We ran r2SCAN on tetragonal HfTi₂Ni₉ (P4/mmm) and found that its calculated bandgap energy is 0.00 eV.
We ran HSE06 on tetragonal Ag₂BaGeS₄ (I4̄2m) and found that its calculated bandgap energy is 1.65 eV. In the lab, it shows a band gap of 2.12 eV (tetragonal).
When arsenopyrite-type FeAsTe is calculated with HSE06, the calculated bandgap energy is 0.00 eV.
We ran r2SCAN+rVV10 on Cs2TlNbTe4 (I-42m) and found that its calculated bandgap energy is 1.52 eV.
We ran r2SCAN on Ba3FeN3 (P63/m) and found that its calculated bandgap energy is 0.28 eV.
We ran r2SCAN+U on cubic Mn₄Fe₆O₁₂Se (I4̄3m) and found that its calculated bandgap energy is 2.58 eV.
When TlAlF4·H2O (P-1) is calculated with r2SCAN, the calculated bandgap energy is 5.25 eV.
We ran HSEsol on monoclinic Cs₃Sn₃SiCl₁₃ (Pm) and found that its calculated bandgap energy is 3.12 eV.
When triclinic TcAsP₃ (P1̄) is calculated with HSE06, the calculated bandgap energy is 0.81 eV.
We ran r2SCAN on orthorhombic Sr₂GeP₄ (Fdd2) and found that its calculated bandgap energy is 0.15 eV.
We ran HSE06 on monoclinic Ho₂HgO₄ (C2/m) (remark: 4f levels left out) and found that its calculated bandgap energy is 3.76 eV.
We ran HSE06 on rhombohedral NH₄IO₃ (R3m) and found that its calculated bandgap energy is 4.31 eV.